The band of the bend of CH bonded to C and Si (the 3rd highest in wavenumber of 3 such; one mode per cell) at the reacting site after the step C2H2(g) → C2H2* (at the two atoms of one dimer (bare Si and bare Si)) on Si(001)-2×1 with all other surface sites capped by H (2.4 nm² cell) was studied in r2SCAN+rVV10 (remark: the product may have lower forms), where its harmonic wavenumber equals 704 cm-1 and its harmonic wavenumber with D in place of H equals 554 cm-1.
Within HSE06 on r2SCAN geometries, an H atom (neighbours Zn at 1.77 Å (which has 3 O), In at 1.95 Å (5 O); nearest O at 2.74 and 2.82 Å; H at 1.74 Å) at an O vacancy holding two H (charge +1; as two H on metals; the missing O was bonded to 4 In and 1 Zn; nearest metals Zn at 1.9 Å, In at 2.4 Å, In at 2.6 Å, In at 2.8 Å and In at 2.8 Å) in a-In-Zn-O (cation ratio In:Zn = 5:1) (remark: a learned potential made the glass; the structure isn't a minimum in HSE06; this form is never the stable one in HSE06) is found to have a net s spin on the atom (in its PAW sphere) of 0.110 electrons.
Within r2SCAN + harmonic transition-state theory, fluorine hopping between interstitial positions in cobalt aluminide (space group Pm-3m) (under 1 bar of F2, as if the solution stayed dilute and no compound formed) (remark: not checked against measurements; run without spin, though r2SCAN would give the crystal moments) is found to have a log10 of the permeability in atoms/(m s) (100 °C) of -4.5, a log10 of the permeability in atoms/(m s) (400 °C) of 5.7 and a log10 of the permeability in atoms/(m s) (800 °C) of 10.5.
Within a collision-limit estimate on PBE0-D3(BJ), the gas-phase reaction AlMe3(NH2Me) → AlMe3 + MeNH2 (remark: not checked against measurements) is found to have a log10 of an upper bound on the high-pressure rate constant in s⁻¹ (200 °C) of 6.1, a log10 of an upper bound on the high-pressure rate constant in s⁻¹ (300 °C) of 8.2 and a log10 of an upper bound on the high-pressure rate constant in s⁻¹ (400 °C) of 9.6.
Within HSE06, a substitutional fluorine impurity at the oxygen site (FO) in bixbyite scandium oxide (in its lowest form at each charge) (remark: not checked against measurements) is found to have a change in formation energy at a hydrostatic volume change of -1.5% (charge +1, Fermi level at the valence band top) of 22 meV, a change in formation energy at a hydrostatic volume change of +1.5% (charge +1, Fermi level at the valence band top) of -23 meV, a change in formation energy at -2% biaxial strain in the (001) plane in the most favourable orientation (charge +1, Fermi level at the valence band top) of 77 meV, a change in formation energy at +2% biaxial strain in the (001) plane in the most favourable orientation (charge +1, Fermi level at the valence band top) of 43 meV, a change in formation energy at -1% strain under uniaxial stress along [110] in the most favourable orientation (charge +1, Fermi level at the valence band top) of 10 meV and a change in formation energy at +1% strain under uniaxial stress along [110] in the most favourable orientation (charge +1, Fermi level at the valence band top) of 5 meV.
A C atom (bonded to H and 2 C; one of 5 alike) of intact adsorbed PhSH on p(2×1)-O/Mo(110) (0.5 ML, threefold hollow) (coverage 0.89 per nm²) was studied in RPBE ΔSCF on r2SCAN+rVV10 geometries (remark: not checked against measurements), where its core-level C 1s binding-energy shift (relative to C bonded to H and 2 C in gaseous PhSH, 1.39 and 1.39 Å from its heavy neighbours, after adding the adsorbate-free surface's work function) equals -0.97 eV.
decomposition of adsorbed RuH(PF2)(PF3) to adsorbed RuH(PF3) and adsorbed PF2 on the Ru(0001) surface was studied in harmonic transition-state theory on rev-vdW-DF2 (remark: this method missed its lab check on barriers; a bond is so stretched that an adsorbate may be little more than its pieces; a ligand is bound by another atom than usual; the barrier may be too low, as DFT didn't follow the whole path; an earlier saddle may be higher), where its log10 of the backward rate constant in s⁻¹ (300 °C, per site at unit coverages) equals 5.9.
HfO2 (polar orthorhombic, No. 29) doped with Al on 6.25% of cation sites and F on 3.12% of anion sites (stress-free, one quasi-random Hf30Al2O62F2 cell) was studied in LDA (remark: not checked against measurements), where its Hill bulk modulus equals 222 GPa and its Hill shear modulus equals 103 GPa.
An O atom (neighbours Zn at 2.00 Å (which has 4 O), In at 2.24 Å (6 O), In at 2.25 Å (6 O), In at 2.26 Å (6 O); 2.58 Å from the defect) at interstitial H (charge 0; as H on metal; nearest metals Zn at 1.8 Å, Zn at 1.9 Å, In at 2.5 Å, Ga at 2.8 Å and Zn at 3.4 Å) in amorphous InGaZnO4 (cooled at 3 K/ps) was studied in r2SCAN (remark: a learned potential made the glass; the structure isn't a minimum in HSE06; this form is never the stable one in HSE06), where its isotropic ¹⁷O hyperfine coupling equals -24.0 MHz, its principal ¹⁷O hyperfine value (smallest in size) equals -8.0 MHz, its principal ¹⁷O hyperfine value (middle in size) equals -8.3 MHz and its principal ¹⁷O hyperfine value (largest in size) equals -55.6 MHz.
Within LAK on r2SCAN geometries, an O atom (bonded to 2 In and 2 Zn; 3.30 Å from the defect) at interstitial H (charge -1; as a hydroxyl; nearest metals In at 2.6 Å, Zn at 2.7 Å, In at 2.8 Å, Zn at 2.8 Å and Zn at 2.9 Å) in amorphous In-Zn oxide (In:Zn = 1:2) (remark: such values missed their lab check; a learned potential made the glass; metals trap two of the electrons, and in HSE06 such forms are almost never as stable as charge +1; includes a lasting rearrangement of the glass) is found to have a quadrupole coupling C_Q of ¹⁷O of 1.48 MHz.
gaseous cyclo[C(CH2CH3)(SiI3)CHCHCHCH] was studied in PBE0-D3(BJ), where its dipole moment equals 2.11 D, its HOMO energy equals -6.77 eV, its calculated HOMO-LUMO gap equals 4.76 eV, its zero-point energy equals 377.2 kJ/mol and its standard entropy at 298 K equals 512 J/(mol K).
A Br atom (bonded to 3 Cu of the surface) of reacted HBr (split into Br (on Cu) and H (on Cu)) on clean Cu(111) (coverage 1.14 per nm²) was studied in PBEsol ΔSCF on r2SCAN+rVV10 geometries (remark: other products may be lower), where its core-level Br 3d5/2 binding energy (from the Fermi level, calibrated to one measured line) equals 68.79 eV.